HSEsol gives Zr4NbZn5 (space group P4/mmm, No. 123) a calculated energy band gap of 0.00 eV.
HISS predicts that Rh substituting for Co (Rh_Co) in a sheet of CoAlCl6 (1 in 4) has an electron affinity of 4.91 eV.
PBEsol gives the (10-10) surface of U2Co3Si (space group P63/mmc) (13.1 Å film) a mean nearest-neighbor separation of 2.456 Å, an extent of the slab's atomic coordinates along the surface normal of 11.63 Å and a smallest interatomic separation of 2.296 Å.
mBJ gives Cd substituting for Cu (Cd_Cu) in CuNO3 (copper(I) nitrate) (space group R-3c, No. 167) (1 in 8) a calculated max. energy gap near E_F of 0.300 eV and a calculated energy gap between occupied and unoccupied states of 0.000 eV.
r²SCAN+rVV10 gives As substituting for Sb (site 4 of 5) in Ga3Al3PSb5 (space group Pmm2) (1 in 10) a calculated max. energy gap near E_F of 0.706 eV and a calculated energy gap between occupied and unoccupied states of 0.706 eV.
HSE06 gives a neutral Mg-on-Sb antisite in MgCuSb (space group Cmc21) (24-atom cell, from the pure elements) (remark: doubtful: it includes the strain energy of another functional's geometry) a ΔE_f of 1.80 eV.
PBEsol+U+D3(BJ) gives a slab model of the (11-20) surface of GdPtP (about 10 Å thick) an E_vac − E_F of 4.06 eV.
r2SCAN gives a neutral H interstitial defect (H_i) in Li2PtF6 (lithium hexafluoroplatinate(IV)) (space group P4_2/mnm, No. 136) (36-atom cell, from the pure elements) (remark: doubtful) a ΔE_f of 0.69 eV.